Calculated properties

Calculations on a trigonal Cd2CsP2Rb(11-20) slab in P-3m1 (6.6 Å thick film) with r2SCAN yield a calculated minimum direct band gap of 0.953 eV.

Calculations on a trigonal Ca2F2S(11-20) slab in P-3m1 (9.7 Å thick film) with HISS yield a calculated minimum direct band gap of 4.315 eV.

Calculations on orthorhombic Cs2SiZn in Cmcm with HSE12s yield a calculated minimum direct band gap of 0.940 eV and a directionally averaged hole effective mass (harmonic mean) of 0.648 mₑ.

Calculations on a tetragonal BeBr4Cu2(100) slab in I-42m (14.0 Å thick film) with sX-LDA yield a calculated minimum direct band gap of 4.225 eV.

Calculations on monoclinic BiScSe3 in P21/m with HSEsol yield a calculated minimum direct band gap of 1.706 eV.

Calculations on monoclinic InS4Sb in P2/m with HSE06 yield a calculated minimum direct band gap of 1.517 eV.

With HSEsol, we obtain for the (100) surface of Mg2HgZnSe4 in I-42m (14.8 Å film) a calculated minimum direct band gap of 2.109 eV.

With r²SCAN+D3(BJ), we obtain for a 2D sheet of orthorhombic AsO2 in Pnma (1 monolayer) a calculated minimum direct band gap of 4.261 eV.